We ran r2SCAN on KLaTi2O6 [P4/mmm] (+2% biaxial strain in the (001) plane) (remark: doubtful) and found that its hole mass (harmonic mean over directions) is 1.194 m_e.
We ran optB88-vdW on wurtzite tin carbide and found that its hole mass (harmonic mean over directions) is 0.164 m_e.
When BaSrZr2O6 [P4/mmm] (+5.4% shear strain between [100] and [001]) is calculated with PBEsol, the hole mass (harmonic mean over directions) is 1.310 m_e, the energy relative to the unstrained cell is 10.35 meV/atom and the shear stress is 4.274 GPa.
When PZT 50/50 (Pb₂ZrTiO₆) [Pmm2] (+1.5% (001) biaxial strain) is calculated with r2SCAN (remark: doubtful: the cells may differ in a second way, such as a distortion that only some of them made, so their differences needn't come from the stated change), the hole mass (harmonic mean over directions) is 0.568 m_e.
We ran LDA on Si₅Sn₃ [C2/c] (-1.2% uniaxial strain parallel to [100]) and found that its hole mass (harmonic mean over directions) is 0.163 m_e, its energy relative to the unstrained cell is 1.339 meV/atom and its uniaxial stress, positive in tension is -1.505 GPa.
We ran r2SCAN on diopside (calcium magnesium metasilicate) (remark: doubtful) and found that its hole mass (harmonic mean over directions) is 2.094 m_e.
When GeHfO₈Si₂ [P2] is calculated with LAK (remark: doubtful), the hole mass (harmonic mean over directions) is 2.163 m_e.
When Sc5AlN6 [C2/m] (+1% uniaxial strain along [100], other dimensions held) is calculated with PBE (remark: doubtful: the gap is so narrow that the bands may be inverted), the hole mass (harmonic mean over directions) is 0.334 m_e.
We ran PBE on beta-silicon nitride [P6₃/m] and found that its hole mass (harmonic mean over directions) is 1.002 m_e.
When Ga₂In₃P₅ [I4̄m2] (ε = +2.4% along [100], all other strain components zero) is calculated with PBE, the hole mass (harmonic mean over directions) is 0.125 m_e, the energy relative to the unstrained cell is 4.874 meV/atom and the uniaxial stress, positive in tension is 2.725 GPa.
We ran PBEsol on Li₇O₆Sb [R3] (sheared by +3.6% between the [11̄00] and [112̄0] axes) (remark: doubtful) and found that its hole mass (harmonic mean over directions) is 3.876 m_e.
We ran r2SCAN on C₈GeSi₇ [Pm] (using the SnSi₇C₈ cell parameters) and found that its hole mass (harmonic mean over directions) is 0.607 m_e.